| Formula | Space group | Case | Theory | Adsorption energy of H2O on a metal or metalloid ion [eV] | Adsorption energy of NH3 on a metal or metalloid ion [eV] | Adsorption energy of H2O on a metal or metalloid ion less that of NH3 [eV] |
|---|---|---|---|---|---|---|
| MoTeO6 (01-12) | R-3, no. 148 | on: cation | r²SCAN | -1.03 | -1.53 | 0.50 |
| CaPb(BO3)2 | R-3 | (10-14) surface, on: cation | r²SCAN | -1.07 | -1.27 | 0.20 |